At the DFT (r2SCAN) level, CaNi2Ge2 [I4/mmm] shows a mass density of 6.15 g/cm^3, an energy above the convex hull of competing phases of -44 meV per atom, a cohesive energy of 4.38 eV atom⁻¹ and an electronic density of states at the Fermi level N(EF) of 0.59 per eV per atom. According to DFT (r2SCAN), LiHoRh2 [Fm-3m] has a mass density of 9.88 g/cm^3, an energy above the convex hull of competing phases of 60 meV per atom and an electronic density of states at the Fermi level N(EF) of 0.36 per eV per atom. At the DFT (LDA) level, Pb3Sb8 [R-3m] shows a mass density of 8.07 g/cm^3, an energy above the convex hull of competing phases of 11 meV per atom and an electronic density of states at the Fermi level N(EF) of 0.16 per eV per atom. According to r2SCAN+rVV10, InTe-I has a mass density of 6.28 g/cm^3, an energy above the convex hull of competing phases of 67 meV per atom, a cohesive energy of 2.95 eV atom⁻¹ and an electronic density of states at the Fermi level N(EF) of 0.02 per eV per atom. In the lab, it shows a density of 6.29 g/cm³ (298 K). According to DFT (r2SCAN), AgAu7 [Fm-3m] has a mass density of 17.64 g/cm^3, an energy above the convex hull of competing phases of 1 meV per atom, a cohesive energy of 3.38 eV atom⁻¹ and an electronic density of states at the Fermi level N(EF) of 0.26 per eV per atom. According to DFT (r2SCAN), BaPtO3 [P63mc] has a mass density of 8.07 g/cm^3, an energy above the convex hull of competing phases of 23 meV per atom and a cohesive energy of 4.96 eV atom⁻¹. At the DFT (r2SCAN) level, TlDy3Te2 [C2/m] shows a mass density of 8.87 g/cm^3, an energy above the convex hull of competing phases of 11 meV per atom and an electronic density of states at the Fermi level N(EF) of 0.23 per eV per atom. At the DFT (r2SCAN) level, Fe13Ir3 [P4/mmm] shows a mass density of 10.85 g/cm^3, an energy above the convex hull of competing phases of -3 meV per atom, a cohesive energy of 5.26 eV atom⁻¹ and an electronic density of states at the Fermi level N(EF) of 0.42 per eV per atom. At the DFT (r2SCAN) level, TbNi2Ir3 [P6/mmm] shows a mass density of 15.13 g/cm^3, an energy above the convex hull of competing phases of 7 meV per atom and an electronic density of states at the Fermi level N(EF) of 0.76 per eV per atom. According to DFT (r2SCAN), Fe2SiSe4 [Pnma] has a mass density of 5.08 g/cm^3, an energy above the convex hull of competing phases of 75 meV per atom and a cohesive energy of 3.83 eV atom⁻¹. According to DFT (r2SCAN), Sc5Ir2Ga5 [Immm] has a mass density of 7.35 g/cm^3, an energy above the convex hull of competing phases of 36 meV per atom, a cohesive energy of 4.86 eV atom⁻¹ and an electronic density of states at the Fermi level N(EF) of 0.61 per eV per atom. According to DFT (r2SCAN), Ag4(SeO4)Te [P213] has a mass density of 6.65 g/cm^3, an energy above the convex hull of competing phases of 117 meV per atom and a cohesive energy of 3.20 eV atom⁻¹. At the DFT (r2SCAN) level, KYO2 [R-3m] shows a mass density of 4.15 g/cm^3, an energy above the convex hull of competing phases of -141 meV per atom and a cohesive energy of 5.68 eV atom⁻¹. According to DFT (r2SCAN), PtAs [P21/c] has a mass density of 12.44 g/cm^3, an energy above the convex hull of competing phases of 74 meV per atom, a cohesive energy of 4.65 eV atom⁻¹ and an electronic density of states at the Fermi level N(EF) of 0.32 per eV per atom. According to DFT (r2SCAN), Ca3NbO6 [Cmc21] has a mass density of 3.49 g/cm^3, an energy above the convex hull of competing phases of 151 meV per atom and a cohesive energy of 5.90 eV atom⁻¹. At the DFT (r2SCAN) level, Nb2Co [I4/mcm] shows a mass density of 8.80 g/cm^3, an energy above the convex hull of competing phases of -9 meV per atom, a cohesive energy of 5.96 eV atom⁻¹ and an electronic density of states at the Fermi level N(EF) of 0.83 per eV per atom.